Calculated properties

* iridium (Ir) in R3̄m: r2SCAN (remark: without LO-TO splitting) highest phonon wavenumber at q = 0 (without LO–TO splitting) 191 cm⁻¹